Simulation summary

| crystal | space group | system | functional | remark | result |
|---|---|---|---|---|---|
| Cu2NiCo | P4/mmm | - | EAM (force field) | - | bulk elastic modulus 147 GPa |
| CuAg3 | Pm-3m | on the lattice of PdAg3 | r²SCAN+SOC | doubtful | average electron speed at the Fermi level 10.21 10⁵ m/s |
| Al4NPSb2 | Pm | - | r2SCAN | - | density 3.891 g/cm^3; avg. NN distance rNN 2.223 angstrom; a-axis lattice constant 6.371 angstrom; b lattice parameter 3.886 angstrom; c-axis lattice parameter 6.834 angstrom; lattice parameter β (conventional cell) 90.56 degrees |
| Ga2Al4PNAs4 | Cm | under +3% shear between [001] and [010] | PBEsol | - | calculated E_gap 0.25 eV |